At the r2SCAN+SOC level, Ti$_3$AsSe$_3$(0001) in P6$_3$/m, No. 176 (8.8 Å thin film) shows a DOS near E$_F$ (about ±0.2 eV) of 1.041 states/eV per atom.
According to MACE-MPA-0 (machine-learned potential), HZO in Pc, No. 7 has an average volume per atom of 11.5 A^3/atom.
According to rev-vdW-DF2, a two-dimensional (2D) nanosheet of tin platinum selenide (Sn$_2$PtSe$_6$) in R$\bar{3}$, No. 148 (1 ML) (remark: doubtful: two programs disagree under rev-vdW-DF2) has an electron effective mass of 0.66 m_0.
At the r2SCAN meta-GGA level, the (11$\bar{2}$0) surface of gold tin antimonide (Au$_2$SnSb) in R$\bar{3}$m, No. 166 (4.1 Å thin film) shows a γ$_{surf}$ of 0.63 J m-2.